* gas-phase dissociative electron attachment e⁻ + BEt2 → BEt + C2H5⁻: B2GP-PLYP-D3(BJ)//ωB97X-D3(BJ) (remark: not checked against measurements) thermochemical reaction threshold ΔE(0 K) 3.45 eV
* gas-phase dissociative ionization e⁻ + AlCl(NMe3) → AlCl⁺ + NMe3 + 2 e⁻: B2GP-PLYP-D3(BJ)//ωB97X-D3(BJ) (remark: not checked against measurements) thermochemical reaction threshold ΔE(0 K) 9.77 eV
* gas-phase negative ion formation via e⁻ + CF3CH2CH3 → CF3CH2CH2⁻ + H, parent molecule: 1,1,1-trifluoropropane: B2GP-PLYP-D3(BJ)//ωB97X-D3(BJ) (remark: not checked against measurements) thermochemical reaction threshold ΔE(0 K) 3.78 eV
* the gas-phase dissociative electron attachment e⁻ + Bi(SH) → Bi + SH⁻: r²SCAN-D4//ωB97X-D3(BJ) (remark: not checked against measurements) thermochemical reaction threshold ΔE(0 K) 0.10 eV
* dissociative electron ionisation of an isolated PdF3 molecule giving neutral PdF2, F⁺ and 2 outgoing electrons: B2GP-PLYP-D3(BJ)//ωB97X-D3(BJ) (remark: not checked against measurements; a ground state's spin is unsure) thermochemical reaction threshold ΔE(0 K) 19.22 eV
* gas-phase dissociative ionization e⁻ + GaMe2(OiPr) → GaMe(OiPr)⁺ + CH3 + 2 e⁻: B2GP-PLYP-D3(BJ)//ωB97X-D3(BJ) (remark: not checked against measurements) thermochemical reaction threshold ΔE(0 K) 9.43 eV
* SiF⁺ + SiH3O + 2e⁻ channel in electron ionization of gas-phase SiF(OSiH3): ωB97M-V//ωB97X-D3(BJ) (remark: not checked against measurements) thermochemical reaction threshold ΔE(0 K) 12.87 eV
* gas-phase dissociative electron attachment e⁻ + Mo(NtBu)Br2 → Mo(NtBu)Br⁻ + Br: B2GP-PLYP-D3(BJ)//ωB97X-D3(BJ) (remark: not checked against measurements; spin-contaminated) thermochemical reaction threshold ΔE(0 K) 2.42 eV
* gas-phase dissociative electron attachment e⁻ + SiMeCl2 → SiMeCl + Cl⁻: PBE0-D3(BJ)//ωB97X-D3(BJ) (remark: not checked against measurements) thermochemical reaction threshold ΔE(0 K) 0.01 eV
* the gas-phase dissociative electron attachment e⁻ + CrO2Me2 → Cr(O)Me2 + O⁻: B2GP-PLYP-D3(BJ)//ωB97X-D3(BJ) (remark: not checked against measurements; the double hybrid and the other functionals disagree; spin-contaminated) thermochemical reaction threshold ΔE(0 K) 4.98 eV
* gas-phase dissociative electron attachment e⁻ + Nb(NtBu)Cl3 → NbCl3⁻ + NtBu: ωB97M-V//ωB97X-D3(BJ) (remark: not checked against measurements) thermochemical reaction threshold ΔE(0 K) 3.29 eV
* formation of the Co(CO)⁺/SiCl3⁻ ion pair in electron collisions with free Co(SiCl3)(CO) molecules: PBE0-D3(BJ)//ωB97X-D3(BJ) (remark: not checked against measurements) thermochemical reaction threshold ΔE(0 K) 7.00 eV